Calculated properties

[DFT (r2SCAN)] BaAuAl6 (space group P4/mmm): E_f = -0.35 eV atom⁻¹
[r²SCAN+rVV10] LaMg3As3 (space group P63/mmc): energy spacing of the two uppermost valence bands = 0.00 eV
[DFT (r2SCAN)] lanthanum tin carbide (La₄Sn₂C) (space group I4/mmm, tetragonal): Sn 5p-band center vs. E_F (occupied states) = -1.34 eV, C 2p orbital occupancy per atom = 3.1, C 2p-band center vs. E_F (occupied states) = -1.80 eV
[hybrid DFT (HSE06)] sodium lithium silver chloride (Na₂LiAgCl₄) (space group Imma, orthorhombic): calculated band gap = 4.60 eV
[DFT (r2SCAN)] cesium potassium protactinium fluoride (CsKPaF₆) (space group P3̄1c, trigonal): total magnetic moment per atom = 0.11 Bohr magnetons per atom
[r²SCAN+rVV10 shifted to the HSE06 gap] C₁₆H₁₉NO (space group P1̄, triclinic): long-wavelength limit of the optical refractive index n_∞ = 1.77, high-frequency dielectric constant = 3.15, real refractive index (589 nm) = 1.84, Δn (long-wavelength limit) = 0.328, refractive-index anisotropy at 589 nm = 0.430, V_d = 13
[DFT (r2SCAN)] holmium nickel phosphide (HoNi₂P₂) (space group I4/mmm, tetragonal) (remark: metallic, and in good metals electrons carry most of the heat): bulk/shear modulus ratio = 1.74, speed of longitudinal sound waves = 5.86 km/s, shear wave velocity = 3.34 km/s, average speed of sound = 3.71 km/s, Debye temperature (Θ_D) = 461 K, minimum lattice contribution to the thermal conductivity = 1.2 W m⁻¹ K⁻¹
[DFT (r2SCAN)] MnNi5 (space group P4/mmm): average volume per atom = 10.9 Å³/atom
[DFT (r2SCAN)] intermetallic NiAgZn₆ (space group P4/mmm, tetragonal): unscreened free-carrier plasma energy ħω_p = 7.60 eV, smallest eigenvalue of the unscreened plasma frequency tensor = 6.62 eV, lowest plasmon excitation energy = 12.28 eV, plasmonic figure of merit −ε′/ε″ at 633 nm = 0.57, solar absorptance of an opaque sample = 25 %, T_lum (film thickness 10 nm) = 20 %
[DFT (r2SCAN)] intermetallic La₃Ni₈Cu (space group R3m, rhombohedral): reflectance at 450 nm = 53 %, reflectance at 550 nm = 55 %, reflectance at 633 nm = 55 %, reflectance at 650 nm = 56 %
[r²SCAN+rVV10] C₁₀H₈N₂OS₂ (space group P1̄, triclinic): effective hole mass along a direction 11 degrees from the crystallographic b axis = 12 m₀, hole eff. mass (17° from [11̄1̄]) = 48 m₀
[DFT (r2SCAN)] intermetallic Sc₄PdCu₃ (space group P4/mmm, tetragonal): maximum ρλ over the transport axes = 10.9 ×10⁻¹⁶ Ω m²
[DFT (r2SCAN)] Zr₃Rh₂PdZnAl₂ (space group Amm2, orthorhombic): ω_p = 3.20 eV, rms band velocity at the Fermi level = 3.75 ×10⁵ m/s, product of resistivity and mean free path = 19.6 ×10⁻¹⁶ Ω m², min. plasma freq. = 2.14 eV, largest principal plasma frequency = 4.49 eV, resistivity–mean free path product along the best axis = 10.6 ×10⁻¹⁶ Ω m²
[DFT (r2SCAN)] intermetallic La₅Zn₂Ga₅ (space group C2/m, monoclinic): distance between the nearest zinc and gallium atoms = 2.58 Å, d_NN(Ga–Ga) = 2.62 Å, distance between the nearest lanthanum and zinc atoms = 3.12 Å, distance between the nearest lanthanum and gallium atoms = 3.13 Å
[DFT (r2SCAN)] barium gold germanide (Ba₂Au₄Ge₅) (space group Fmmm, orthorhombic): real dielectric function ε_1(633 nm) = -8.9, imaginary part of the dielectric function at 633 nm = 17
[DFT (r2SCAN)] intermetallic Ti₃Pt₄Zn₂ (space group C2/m, monoclinic): titanium 3d density of states at the Fermi energy per eV per titanium atom = 1.36, platinum 5d density of states at the Fermi energy per eV per platinum atom = 0.28, zinc 3d density of states at the Fermi energy per eV per zinc atom = 0.008
[hybrid DFT (HSE06)] Tl₂PbCu(NO₂)₆ (space group Fmmm, orthorhombic): largest magnitude of the magnetisation integrated over one Cu-centred atomic sphere = 0.66 μB
[r²SCAN+U] FrV(SO₄)₂ (space group P3̄, trigonal): principal EFG component V_zz at the Fr site = 7.70 ×10²¹ V/m², francium electric field gradient (EFG) asymmetry parameter = 0.00, principal EFG component V_zz at the V site = 7.58 ×10²¹ V/m², vanadium electric field gradient (EFG) asymmetry parameter = 0.00, magnitude of the V quadrupole coupling constant = 9.53 MHz, highest V NQR frequency = 2.04 MHz
[DFT (r2SCAN)] Ca₄As₂S (space group I4̄2d, tetragonal): energy spacing of the two uppermost valence bands = 0.00 eV
[r²SCAN+U] barium gadolinium cobalt oxide (BaGdCo₂O₅) (space group P4/mmm, tetragonal): K_0 = 141 GPa
[DFT (r2SCAN)] intermetallic LaNi₂Pt (space group R3̄m, rhombohedral): principal EFG component V_zz at the Ni site = -2.53 ×10²¹ V/m², nickel electric field gradient (EFG) asymmetry parameter = 0.99, magnitude of the Ni quadrupole coupling constant = 9.90 MHz, highest Ni NQR frequency = 5.70 MHz
[hybrid DFT (HSE06)] strontium uranium neptunium oxide (Sr₂UNpO₆) (space group P2₁/c, monoclinic): calculated lowest direct bandgap = 2.19 eV
[r²SCAN+U] uranium tantalum oxide (UTaO₅) (space group P222₁, orthorhombic): electron effective mass along [001] = 1.6 m₀, effective electron mass in the b direction = 2.2 m₀, electron effective mass m_e* along the a direction = 13 m₀
[DFT (r2SCAN)] SrPt2SnSb (space group P21/m): ω_p = 3.99 eV, rms band velocity at the Fermi level = 5.86 ×10⁵ m/s, product of resistivity and mean free path = 20.0 ×10⁻¹⁶ Ω m², min. plasma freq. = 2.39 eV, largest principal plasma frequency = 4.78 eV, resistivity–mean free path product along the best axis = 14.1 ×10⁻¹⁶ Ω m²
[DFT (r2SCAN)] La2Ag3Zn (space group Pmm2): real dielectric function ε_1(633 nm) = -12, imaginary part of the dielectric function at 633 nm = 9.5
[DFT (r2SCAN)] lanthanum monosilicate (space group C2/c, monoclinic): E_f = -3.53 eV atom⁻¹
[DFT (r2SCAN)] Ag3MoO3F3 (space group R3): m_e* (DOS) = 2.6 m₀, conduction band effective density of states N_c at room temperature = 1e+20 cm^-3, ΔE to next CB = 0.67 eV, hole effective mass = 3.8 m₀, valence band DOS mass = 12 m₀, valence band effective density of states N_v at room temperature = 1.1e+21 cm^-3
[DFT (r2SCAN)] intermetallic Ta₃Ru₄Zn (space group Pmmm, orthorhombic): tantalum 5d density of states at the Fermi energy per eV per tantalum atom = 0.41, ruthenium 4d density of states at the Fermi energy per eV per ruthenium atom = 0.36, zinc 3d density of states at the Fermi energy per eV per zinc atom = 0.006
[DFT (r2SCAN)] intermetallic Ca₂Pd₆Zn₉ (space group P6/mmm, hexagonal): ε_2 at 3 eV excluding the intraband (Drude) term = 6.4, ε_2 at 5 eV excluding the intraband (Drude) term = 4.8
[r²SCAN shifted to the HSE06 gap] Gd(OH)3 (space group P63/m): long-wavelength limit of the optical refractive index n_∞ = 1.77, high-frequency dielectric constant = 3.13, real refractive index (589 nm) = 1.79, Δn (long-wavelength limit) = 0.023, refractive-index anisotropy at 589 nm = 0.027, V_d = 55
[DFT (r2SCAN)] AlTi₄N₂S (space group P6̄m2, hexagonal): principal EFG component V_zz at the Al site = -4.41 ×10²¹ V/m², aluminum electric field gradient (EFG) asymmetry parameter = 0.00, magnitude of the Al quadrupole coupling constant = 15.6 MHz, highest Al NQR frequency = 4.69 MHz, principal EFG component V_zz at the N site = 0.17 ×10²¹ V/m², nitrogen electric field gradient (EFG) asymmetry parameter = 0.00
[DFT (r2SCAN)] intermetallic Pd₅In₆ (space group Immm, orthorhombic): Pd 4d orbital occupancy per atom = 9.4, Pd 4d-band center vs. E_F (occupied states) = -3.39 eV, In 5s orbital occupancy per atom = 1.0, In 5s-band center vs. E_F (occupied states) = -6.51 eV, In 5p orbital occupancy per atom = 2.0, In 5p-band center vs. E_F (occupied states) = -3.73 eV